First-principles data

[HSE06 hybrid DFT] cubic MgO (magnesia) in Fm3̄m, B-Na pair (B_Mg–Na_Mg), charge -1, spin 1/2, about Cs symmetry, nucleus: Na with 6 O at 2.17 to 2.23 Å and 1 B at 2.56 Å, part of the defect, 2.56 Å from the atom with the most spin (remark: the isotropic part lacks core polarization): ²³Na HFC principal value A_i (smallest in magnitude) = 8.75 MHz, A(²³Na) principal component of intermediate magnitude = 9.04 MHz, ²³Na A-tensor eigenvalue with the largest absolute value = 10.6 MHz